1. Si2CN4 (Aea2), Bi on C's site: r2SCAN with HSE06 band edges (remark: the carriers may be the host's own; a charge may not be stable; a further charge may be stable; this method missed its lab check) lowest stable net charge -3 e
2. boron carbide (Cm), palladium in an interstitial position ($\mathrm{Pd_{i}}$): HSE06 (remark: a lower state may be missing; this method missed its lab check) lowest stable net charge -2 e
3. stibnite (antimony sulfide), phosphorus in an interstitial position ($\mathrm{P_{i}}$): HSE06 (remark: a lower state may be missing; a charge may not be stable; this method missed its lab check) lowest stable net charge -3 e
4. zinc blende ZnS (F$\bar{4}$3m), carbon in an interstitial position ($\mathrm{C_{i}}$): DD-RSH-CAM (remark: a lower state may be missing; this method missed its lab check) lowest stable net charge -2 e